First-principles data

Compound  Case  Method  Remark  Result
a free-standing (011) film of 8 cation layers cut from polar orthorhombic (Pca21) HfO2  polar axis c, with 1 NH3 taken up on each face per 37 Å² cell  one-shot HSE06 on r2SCAN+rVV10 orbitals and geometries  not checked against measurements; includes the effect of the field from its faces' net charge; it may have no barrier to the lower form; only metastable  surface excess energy per unit area relative to the parent crystal and gaseous NH3 at 0 K, averaged over both sides 1.193 J/m^2; excess energy over the bulk monoclinic (P21/c) polymorph and free NH3 molecules at 0 K 417.6 meV per cation
free-standing (101) slab of polar orthorhombic (Pca21) Hf0.5Zr0.5O2 with 8 cation layers  polar axis c, Hf and Zr in alternate planes, 1×2 cell, with 3 × (F⁻ added on the positive face and O replaced by F on the negative face) per 74 Å² cell  one-shot HSE06 on r2SCAN+rVV10 orbitals and geometries  not checked against measurements; includes the effect of the field from its faces' net charge  surface excess energy per unit area, averaged over the top and bottom surfaces and referenced to the crystal and free HF and H2O at 0 K 0.785 J/m^2; formation energy relative to bulk monoclinic P21/c and gas-phase HF and H2O at 0 K 291.5 meV per cation; reaction energy per pair of surface charges added to the bare film, consuming HF and releasing H2O (negative = favorable) -3.119 eV